First-principles data

With optB88-vdW//rev-vdW-DF2, we obtain for SiH3CH3 on CoSi2(111), Si-terminated, precovered with iPr-amd (1.3 nm⁻²) (1.49 nm² cell, iPr-amd: N,N'-diisopropylacetamidinate) (remark: the same calculation in rev-vdW-DF2 missed its lab check on clean surfaces) an Ead (negative = bound) of -0.38 eV.
With DFT (r2SCAN), we obtain for a H interstitial defect in zinc blende SiC (overall spin moment 1 μB when the defect charge is 0, 0 μB when it is -1, metastable arrangement when it is 0) (remark: one charge is never the lowest (negative U); such barriers missed their lab check, and real ones can be far lower) a classical activation energy for electron capture at charge 0, from the CC diagram of 0.28 eV, an Eb (Marcus), electron capture, q = 0 of 0.22 eV and a Marcus activation energy for hole capture by the defect in charge state -1 of 0.03 eV.
With HSE06 on r²SCAN geometries, we obtain for a Ga atom (bonded to 4 O; to 5 O without the defect; 3.31 Å from the defect) at an O vacancy with two H 3.9 and 4.1 Å away (charge 0; as two H on metals; the missing O was bonded to 3 Ga; the metals nearest to the vacant site are Ga at 2.1 Å, Ga at 2.1 Å, Ga at 2.8 Å, Ga at 2.9 Å and Ga at 2.9 Å) in amorphous In-Ga-O with In:Ga = 1:5 (remark: such values missed their lab check; a learned potential made the glass; includes a lasting rearrangement of the glass) a ⁷¹Ga NMR quadrupolar coupling parameter C_Q of 20.0 MHz.
With DFT (r2SCAN), we obtain for Ca on Hf's site next to Zr on Hf's site in monoclinic HfO2 (space group P21/c) (charge -2) (remark: such values missed their lab check, which had only other elements) an initial-state shift in Hf 4f core-electron binding energy (ΔCEBE) from its perfect-crystal value, for a single atom 2.7 Å from the defect center of -0.52 eV and an initial-state shift in Hf 4f core-electron binding energy (ΔCEBE) from its perfect-crystal value, for a single atom 3.1 Å from the defect center of -0.59 eV.
With HSE06 ΔSCF on r²SCAN+rVV10 geometries, we obtain for an O atom (in C4H13HfN2O; bonded to H and Hf; accepting an H bond from O) of the adsorbed product of the step O-Hf(NMe2)3* + H2O → O-Hf(NMe2)2(OH)* + HNMe2 (earlier: Hf(NMe2)4 binds at O-H and loses NMe2 as HNMe2) on amorphous InGaZnO4 with 6.9 OH groups/nm² (surface concentration Γ = 0.86 nm⁻²) (remark: not checked against measurements; one small patch, and a learned potential made the glass; the surface is metastable, as it has a lower form; the product may have lower forms) an O 1s binding energy shift relative to O bonded to 2 H in gas-phase H2O of -3.76 eV.
Calculations on a threefold-coordinated Si atom bonded to two Ge and one O close to the interface between a HfO2/SiO2 bilayer and Si0.75Ge0.25(001) epitaxially strained to Si (0.4 Å into the Si0.75Ge0.25 from interface 4, the lower (001) face of Si0.75Ge0.25 against SiO2, total charge 0, reaction: Si• + H2 → Si-H + H) with r²SCAN+rVV10 (remark: one path at one site in one model; the same calculation in HSE06 missed its lab check) yield an E(separated products) − E(separated reactants) of 0.99 eV.
With r²SCAN+rVV10, we obtain for a polar o-phase (Pca21) Hf0.5Zr0.5O2 (101) film with 8 layers of metal ions and vacuum on both sides (3 H2O adsorbed per side and 1 H⁺ moved to the negative side from the positive side for every 37 Å², alternately stacked Hf and Zr planes, polar direction parallel to c) (remark: not checked against measurements; the bare film is only metastable) a change in total energy per cell when the adsorbate-free film takes up H2O (negative if stabilizing) of -10.593 eV.
With rev-vdW-DF2, we obtain for the reaction HfH(cyclo[CCHCHCHCH])Cp(NH)Cl* → HfH(cyclo[CCHCHCHCH])Cp(NH)* + Cl* on Hf/N-terminated HfN(100) a stretched Hf-Cl bond length in the TS geometry (bond breaking) of 3.73 Å, a magnitude of the imaginary vibrational wavenumber at the saddle point, slab kept rigid of 36 1/cm, a net QTAIM charge on the adsorbate in the transition state of -2.04 e and a zero-point energy correction to the forward activation energy of -0.01 eV.
Calculations on zinc-blende-type ZnS alloyed with Mg at a cation fraction of 8.33% (fully relaxed, single Zn44Mg4S48 SQS) with DFT (LDA) (remark: not checked against measurements) yield a unit-cell dimension a of 5.321 Å.
With transition-state theory on RPBE with PBEsol's prefactor, we obtain for a single Cu adatom on one layer of pseudomorphic Ru on W(110) (remark: not checked against measurements; the clean slab's structure differs between functionals; the added element's arrangement is assumed) a hopping rate per path in the easiest direction at 25 °C of 34000 s⁻¹, a hopping rate per path in the easiest direction at 100 °C of 1.4e+06 s⁻¹, a hopping rate per path in the easiest direction at 250 °C of 1e+08 s⁻¹ and a hopping rate per path in the easiest direction at 400 °C of 1.1e+09 s⁻¹.
Calculations on a F interstitial defect in tetragonal Ta4N3 (space group I4/mmm, No. 139) (other low-energy position, F in place of a host N pushed off-site, F neighbors Ta ×5 and N ×4, F offset 0.66 Å from the nearest regular N lattice site) with r²SCAN+rVV10 on rescaled r²SCAN geometries (remark: not checked against measurements) yield a relative energy E_rel with respect to the site most favoured by r2SCAN (F with 5 Ta and 3 N neighbours, no zero-point correction) of 0.07 eV.
With DFT (r2SCAN), we obtain for the 24 Zn atoms in amorphous 1:3:2 indium-gallium-zinc oxide (non-defective cell, melt-quench realization 6) (remark: not checked against measurements; a learned potential made the glass) an average initial-state Zn 1s binding energy shift of the 15 atoms coordinated by 4 O, relative to the average over all Zn atoms of 0.01 eV and an average initial-state Zn 1s binding energy shift of the 9 atoms coordinated by 5 O, relative to the average over all Zn atoms of -0.02 eV.